Simulation summary

Task: estimate the HSE06 result for a substitutional Nb impurity at the Al site (NbAl) in alpha-Al2O3 (charge +1, spin 1/2, about C1 symmetry, nucleus: O with 3 Al at 1.86 to 1.99 Å and 1 Nb at 2.01 Å, 2.01 Å from the atom with the most spin).
Answer: ¹⁷O hyperfine coupling (Axx + Ayy + Azz)/3 -0.68 MHz, anisotropic ¹⁷O hyperfine coupling constant b (A∥ = a + 2b) -7.24 MHz, Voronoi atomic spin population ρ 0.060 electrons and local p-channel spin population (PAW-sphere projection) 0.021 electrons

Task: estimate the DD-PBE0 on HSE06 geometries result for a pair made of a substitutional Nb impurity at the Hf site and a substitutional Zr impurity at the Hf site (NbHf–ZrHf) in m-HfO2 (charge -1, spin 1, about C1 symmetry, nucleus: O with 1 Zr at 1.99 Å, 1 Hf at 2.07 Å and 1 Nb at 2.12 Å, 2.12 Å from the atom with the most spin).
Answer: ¹⁷O hyperfine coupling (Axx + Ayy + Azz)/3 3.25 MHz, anisotropic ¹⁷O hyperfine coupling constant b (A∥ = a + 2b) -1.37 MHz, ¹⁷O quadrupole coupling constant -1.33 MHz and Voronoi atomic spin population ρ 0.072 electrons

Q: What does PBEsol on HSE06 geometries give for a pair made of a substitutional W impurity at the Hf site and a Zr vacancy (WHf–VZr) in ZrHfO4 (Pc) (polar orthorhombic phase, Hf and Zr in alternate (001) planes, charge -3, spin 1/2, about C1 symmetry, nucleus: O with 1 W at 1.94 Å, 1 Zr at 2.21 Å and 1 Hf at 2.24 Å, 1.94 Å from the atom with the most spin)?
A: The ¹⁷O hyperfine coupling (Axx + Ayy + Azz)/3 is 1.82 MHz, the anisotropic ¹⁷O hyperfine coupling constant b (A∥ = a + 2b) is -8.57 MHz, the ¹⁷O quadrupole coupling constant is 2.70 MHz and the Voronoi atomic spin population ρ is 0.068 electrons.

Task: estimate the DD-PBE0 on HSE06 geometries result for a pair made of a substitutional S impurity at the O site and Cu in an interstitial position (S_O–Cu_i) in low quartz (SiO2) (charge 0, spin 1/2, about C1 symmetry, nucleus: O with 2 Si at 1.64 Å and 1 Cu at 2.15 Å, 2.15 Å from the atom with the most spin) (remark: this charge is never the stable one).
Answer: ¹⁷O hyperfine coupling (Axx + Ayy + Azz)/3 -7.93 MHz, anisotropic ¹⁷O hyperfine coupling constant b (A∥ = a + 2b) -1.31 MHz, ¹⁷O quadrupole coupling constant -4.94 MHz and Voronoi atomic spin population ρ 0.011 electrons

Q: What does HSE06 give for a substitutional Ru impurity at the Ti site (RuTi) in antiferrodistortive TiSrO3 (charge +2, spin 1, about C1 symmetry, nucleus: O with 1 Ti at 1.96 Å, 1 Ru at 1.97 Å and 2 Sr at 2.72 to 2.76 Å, 1.97 Å from the atom with the most spin) (remark: some of the distortion may be the host's own)?
A: The ¹⁷O hyperfine coupling (Axx + Ayy + Azz)/3 is -1.32 MHz, the anisotropic ¹⁷O hyperfine coupling constant b (A∥ = a + 2b) is 3.84 MHz, the ¹⁷O quadrupole coupling constant is -4.50 MHz, the EFG asymmetry (Vxx − Vyy)/Vzz is 0.02, the Voronoi atomic spin population ρ is 0.088 electrons and the PAW-sphere s spin population of the atom is 0.001 electrons.

Q: What does HSE06 give for a substitutional Ag impurity at the Zr site (AgZr) in m-ZrO2 (charge -2, spin 1/2, about C1 symmetry, nucleus: O with 4 Zr at 2.12 to 2.28 Å, 4.49 Å from the atom with the most spin)?
A: The ¹⁷O hyperfine coupling (Axx + Ayy + Azz)/3 is -3.89 MHz, the anisotropic ¹⁷O hyperfine coupling constant b (A∥ = a + 2b) is -1.89 MHz, the ¹⁷O quadrupole coupling constant is -0.73 MHz, the EFG asymmetry (Vxx − Vyy)/Vzz is 0.35, the Voronoi atomic spin population ρ is 0.011 electrons and the PAW-sphere s spin population of the atom is 0.001 electrons.

Task: estimate the PBEsol on HSE06 geometries result for a pair made of a substitutional S impurity at the O site and an O vacancy (SO–VO) in β-Ga2O3 (C2/m) (charge +1, spin 1/2, on the O site with 3 Ga at a mean 1.91 Å and the O site with 3 Ga at a mean 1.91 Å, about C1 symmetry, nucleus: O with 3 Ga at 1.84 to 1.95 Å, 1.86 Å from the atom with the most spin) (remark: this charge is never the stable one).
Answer: ¹⁷O hyperfine coupling (Axx + Ayy + Azz)/3 -51.9 MHz, anisotropic ¹⁷O hyperfine coupling constant b (A∥ = a + 2b) -10.1 MHz, ¹⁷O quadrupole coupling constant 6.60 MHz and Voronoi atomic spin population ρ 0.067 electrons

Task: estimate the r2SCAN on HSE06 geometries result for a pair made of a substitutional B impurity at the Si site and Si on the Hf site (BSi–SiHf) in zircon-type HfSiO4 (charge -2, spin 1/2, about Cs symmetry, nucleus: O with 1 Si at 1.63 Å and 2 Hf at 2.08 to 2.34 Å, 4.71 Å from the atom with the most spin) (remark: in a test radical the isotropic part was over 25% off the all-electron value).
Answer: ¹⁷O hyperfine coupling (Axx + Ayy + Azz)/3 -9.52 MHz and anisotropic ¹⁷O hyperfine coupling constant b (A∥ = a + 2b) -1.07 MHz